Simulation summary

Q: What does r²SCAN give for Ba2BiAlO6 in Fm-3m?
A: The number of 3p electrons per aluminum atom in filled states is 0.7, the normalized first moment of the occupied Al 3p projected density of states about the VBM is -3.86 eV, the number of 2p electrons per oxygen atom in filled states is 5.2 and the normalized first moment of the occupied O 2p projected density of states about the VBM is -1.81 eV.

Q: What does r²SCAN give for Ca2Pd3Sb2 in C2/m?
A: The magnitude of the Sb quadrupole coupling constant is 189 MHz and the highest pure quadrupole resonance frequency of antimony is 51.1 MHz.

Q: What does r2SCAN+rVV10 give for TlDyCdCl6 in P-31c?
A: The valence-band hole effective mass within the ab plane is 1.9 m₀ and the hole mass parallel to the c-axis is 0.88 m₀.

Q: What does r²SCAN give for YPtAg2 in I4/mmm?
A: The mean atomic volume is 18.8 Å³/atom.